Calculated properties

compound  space group  case  functional  remark  result
metallic silver  Fm-3m  unsupported (111) film with a thickness of 1.19 nm, made, 5 atomic layers, with 6.9 O atoms/nm² adsorbed in an ordered layer on the top face, 300 K, current along [10-1], by projection on atomic spheres  r2SCAN meta-GGA  magnetic here, unlike the bulk, perhaps spuriously  fraction of the ballistic conductance carried by the adsorbed O atoms 8.2 %; relative contribution of atomic layer 1 from the top to the ballistic conductance 12.5 %; relative contribution of atomic layer 2 from the top to the ballistic conductance 18.5 %; relative contribution of atomic layer 3 from the top to the ballistic conductance 20.7 %; relative contribution of atomic layer 4 from the top to the ballistic conductance 21.0 %; relative contribution of atomic layer 5 from the top to the ballistic conductance 19.1 %
amorphous Ga-Zn oxide (Ga:Zn = 2:1)  -  O atom (bonded to 1 Ga and 2 Zn; 3.15 Å from the defect) at an O vacancy holding one H (charge +1; as H on metal; the missing O was bonded to 2 Ga and 1 Zn; nearest metals Ga at 1.7 Å, Zn at 3.0 Å, Ga at 3.0 Å, Ga at 3.2 Å and Ga at 3.5 Å)  LAK on r²SCAN geometries  such values missed their lab check; a learned potential made the glass; includes a lasting rearrangement of the glass  NQCC C_Q for ¹⁷O 5.40 MHz
4H-carborundum  -  pair made of a vacancy on the carbon sublattice and carbon-site fluorine (V_C–F_C), on the hexagonal site of C and the quasi-cubic site of C, net spin 1 μB at charge +2 and 0 μB at charge +1, in a metastable form at charge +2  DD-r²SCAN  it has rearranged away from the named sites  (2+/+) defect level above the top of the valence band 0.90 eV; (2+/+) defect level below the bottom of the conduction band 2.60 eV
reaction Ru(cymene)(tmm)* + O* → Ru(CH2C(CH)CH2)(cymene)* + OH* on Ru(0001) precovered with 5.0 O per nm²  -  1.59 nm² cell, cymene: p-cymene, tmm: trimethylenemethane  rev-vdW-DF2  this method missed its lab check on clean surfaces' barriers; the clean surface's cell may differ in width  ΔΔE_TS (covered − clean, each vs. gas phase) 0.46 eV
aqueous conversion of [WO2(H2SiO4)(H3SiO4)(OH)(H2O)]²⁻ (octahedral, singlet, ligand bound by 2 O, protonated at O ×5) to [WO2(H2SiO4)(H3SiO4)(OH)]²⁻ (octahedral, singlet, ligand bound by 3 O, protonated at O ×5)  -  balanced by liquid water; ligand, in any protonation state: silicate  ωB97M-V/SMD//B3LYP-D4 with 12 explicit outer waters and a learned potential's vibrations  not checked against measurements; unsure by about 10 kJ/mol  standard Gibbs free energy change at 25 °C 14.0 kJ mol⁻¹
interfacial N dangling bond backed by two Si and one Ga, with H added, in Si3N4 on the polar faces of Al0.25Ga0.75N  -  1.3 Å into the amorphous Si3N4 from interface 1, the metal face, (0001), of Al0.25Ga0.75N against Si3N4  r2SCAN meta-GGA  one site in one model; a lower structure may be missing; not checked against measurements  Eb,H (positive if bound) w.r.t. interstitial H 5.7 Å into amorphous Si3N4 at EF = Al0.25Ga0.75N mid-gap 1.33 eV
amorphous In-Ga-Zn oxide (In:Ga:Zn = 3:1:1)  -  Zn atom (bonded to 4 O; 3.67 Å from the defect) at interstitial H (charge -1; as a hydroxyl; nearest metals In at 2.7 Å, In at 2.7 Å, In at 2.7 Å, In at 2.8 Å and Ga at 3.1 Å)  HSE06 on r²SCAN geometries  such values missed their lab check; a learned potential made the glass; metals trap two of the electrons, and in HSE06 such forms are almost never as stable as charge +1; includes a lasting rearrangement of the glass  ⁶⁷Zn quadrupolar coupling constant C_Q 12.5 MHz
bare Pt(111)  -  C atom (in CH3; bonded to 3 H, and to Pt of the surface) of the adsorbed product of the step SiMe3* → SiMe2* + Me* (earlier: SiMe3(NMe2) dissociates at its bond to NMe2), coverage 0.94 per nm²  r²SCAN+rVV10  the program warned about the relaxation's electronic state; the product may have lower forms  bond length d(C-H) 1.09 Å; adsorbate–surface C–Pt bond length 2.05 Å; height above the topmost non-hydrogen atom of the adsorbate-free surface 2.3 Å
non-inverted GaSe bilayer with AbbA AbbA stacking (sites lettered from the bottom, anions in capitals)  -  at +4% biaxial strain, sites lettered from the bottom, anions in capitals  DFT-LDA  not checked against measurements  energy referenced to the AbbA BccB configuration 76.44 meV per unit cell; d_int (distance between the layers' facing atomic planes) 3.817 Å
an O vacancy near the interface of amorphous Al2O3 on ZnO(11-20)  -  0.6 Å into the ZnO from interface 2, at a site bonded to 1 Al + 3 Zn  HSE06 hybrid DFT  one site in one model  integrated spin density in charge state +1 1 μB; d_min(Zn–Zn) across the vacancy, q = +1 2.90 Å; Hirshfeld spin population of the most spin-polarized atom, Zn, charge state +1 0.24 μB
rutile SnO2  P42/mnm  F on O's site next to N on O's site, charge +1, spin 1/2, about C2v symmetry, nucleus: O with 3 Sn at 2.05 to 2.07 Å, 3.43 Å from the atom with the most spin, mean of 2 alike  HSE06 hybrid DFT  -  ¹⁷O A-tensor eigenvalue of smallest magnitude 0.89 MHz; intermediate-magnitude principal value of the ¹⁷O hyperfine tensor 0.96 MHz; oxygen-17 hyperfine interaction tensor eigenvalue farthest from zero -1.47 MHz; core spin-polarisation contribution to A_iso(¹⁷O) 0.43 MHz
gaseous Zr(NH2)(NMe2)2  -  name: amidobis(dimethylamido)zirconium  G0W0@ωB97X-D3(BJ)//ωB97X-D3(BJ)  not checked against measurements  binding energy of occupied level 1, counted from the highest, with levels of like energy grouped 5.5 eV; binding energy of occupied level 2, counted from the highest, with levels of like energy grouped 8.1 eV; binding energy of occupied level 3, counted from the highest, with levels of like energy grouped 8.5 eV; binding energy of occupied level 4, counted from the highest, with levels of like energy grouped 9.3 eV; binding energy of occupied level 5, counted from the highest, with levels of like energy grouped 10.9 eV; binding energy of occupied level 6, counted from the highest, with levels of like energy grouped 12.3 eV
amorphous In-Ga-Zn-O (In:Ga:Zn = 10:1:1)  -  O atom (bonded to 2 In, 1 Ga and 1 Zn; 2.55 Å from the defect) at interstitial H (charge -1; as H on metal; nearest metals Zn at 1.9 Å, Ga at 2.0 Å, In at 2.1 Å, In at 3.1 Å and In at 3.1 Å)  HSE06 on r²SCAN geometries  such values missed their lab check; a learned potential made the glass; usually not the lowest form at this charge  NQCC C_Q for ¹⁷O 3.72 MHz
zinc telluride  -  tellurium-site arsenic (As_Te), charge -1, no free-carrier scattering  r²SCAN + T-matrix and Boltzmann transport  this method missed its lab check on dopants that give free carriers; the defect's scattering is probably a little low  lattice heat conductivity for 1 × 10¹⁷ defects per cubic centimetre at room temperature 18.1 W m⁻¹ K⁻¹; κL at room temperature with 1 × 10¹⁸ defects/cm³ 18.1 W m⁻¹ K⁻¹; 300 K lattice thermal conductivity at a defect density of 1E19 cm-3 17.9 W m⁻¹ K⁻¹; phonon thermal conductivity at room temperature and a defect density of 1 × 10²⁰ cm⁻³ 16.3 W m⁻¹ K⁻¹; κ_lat(300 K) at a defect concentration of 1×10²¹ cm⁻³ 10.3 W m⁻¹ K⁻¹
Ta_2 cluster adsorbed on Rh(111)  -  lowest form found, unreacted with the surface  r²SCAN+rVV10  this method missed its lab check; the slab's magnetism may be an artefact  per-atom dissociation energy of the supported cluster into isolated adatoms -0.21 eV; energy cost of splitting off one atom as an isolated adatom -0.42 eV; energy per atom relative to the bulk metal 0.43 eV; E_bind per atom, free-atom reference (positive = stable) 7.87 eV
Sb on Nb's site in amorphous Ni60Nb40  -  mean over sites  r2SCAN meta-GGA  a learned potential made the glass  q_Bader(Sb) -0.33 e; volume assigned to antimony by Bader partitioning of the charge density 20.4 Å^3; magnetic moment on Sb 0 μB; nearest-neighbor distance of Sb 2.62 Å
near-interface oxygen vacancy in a-HfO2/a-In2O3  -  0.6 Å into the amorphous In2O3 from interface 1, at a site bonded to 1 Hf + 2 In  HSE06 hybrid DFT  one site in one model; shallow levels aren't counted; a lower state of another sort isn't counted; a lower structure may be missing  stable charge state across the a-In2O3 band gap 2 e
initially bare VN(100), after replacing 1.5 N per nm² by 3 Cl each  -  0.67 nm² cell  RPBE//r²SCAN+rVV10  its electronic state is in doubt  φ 5.44 eV; ΔΦ relative to the unmodified surface 1.94 eV
reaction of neutral HF with SiF3-C2H5 in water that breaks the Si-C bond (cluster model of an as-made or post-plasma low-k film)  -  3 further explicit waters, etchant at 1 mol/L, associative path  ωB97M-V/SMD//B3LYP-D4  this method missed its lab check  E_elec(RC) rel. to isolated reactants -19.1 kJ mol⁻¹; TS1 electronic energy relative to infinitely separated reactants (Si-F bond forming, H transferring) -7.2 kJ mol⁻¹; Eel(adduct intermediate) − Eel(separated reactants) -33.2 kJ mol⁻¹; electronic energy of the second transition state relative to the separated reactants (Si-O forms, Si-C breaks and 2 H transfers) 86.4 kJ/mol; ΔE_elec of the product complex vs. separated reactants -131.8 kJ mol⁻¹
Rh(CH2CHCH2)(CO) adsorbed on the mixed aluminum/rhodium-terminated (110) face of RhAl already covered with 4.9 AlCl species per square nanometer  -  1.01 nm² cell  optB88-vdW//rev-vdW-DF2  the same calculation in rev-vdW-DF2 missed its lab check on clean surfaces; an adsorbed state may be short-lived  formation energy taking Rh(s), CH4(g), H2O(g) and H2(g) as the reference states 2.96 eV; ΔE_ads relative to the clean surface (positive = weaker adsorption) -0.35 eV
gaseous Nb(NtBu)Br2  -  name: dibromo(tert-butylimido)niobium  G0W0@ωB97X-D3(BJ)//ωB97X-D3(BJ)  not checked against measurements  binding energy of occupied level 13, counted from the highest, with levels of like energy grouped 14.3 eV; binding energy of occupied level 14, counted from the highest, with levels of like energy grouped 15.6 eV; binding energy of occupied level 15, counted from the highest, with levels of like energy grouped 15.8 eV; binding energy of occupied level 16, counted from the highest, with levels of like energy grouped 18.0 eV; binding energy of occupied level 17, counted from the highest, with levels of like energy grouped 22.7 eV; binding energy of occupied level 18, counted from the highest, with levels of like energy grouped 23.1 eV
OH-terminated amorphous InGaZnO4 (6.9 OH nm⁻²)  -  reaction OH* + H2S → SH* + H2O (surface group's replacement), 1.16 nm² cell  HSE06-D3(BJ)//r²SCAN+rVV10  one patch of a glass that a learned potential made  theoretical gap between the highest occupied and lowest unoccupied levels of the unreacted thin slab (surface states included) 3.01 eV; E_HOMO (slab, vs. vacuum, before reaction) -6.69 eV; position of the initial slab's lowest empty electronic state relative to E_vac -3.68 eV
vacancy-compensated Sr-doped HfO2 (monoclinic, P21/c) with 6.25% Sr on cation sites and 3.12% vacancies on O sites  -  clamped to the polar phase's (001) plane at -2% biaxial strain, in its own lowest orientation, one quasi-random Hf30Sr2O62 cell  DFT-LDA  not checked against measurements  energy relative to the polar orthorhombic Pca2_1 film 7.0 meV per formula unit
aqueous-phase reaction between HF and GeF2(OH)(SiH3) forming GeF3(OH) and SiH4  -  undissociated molecules at 1 mol/L in pure water, no explicit solvent  ωB97M-V/C-PCM//B3LYP-D4  checked against only a few measurements  Gibbs free energy of reaction at 25 °C -11.9 kJ mol⁻¹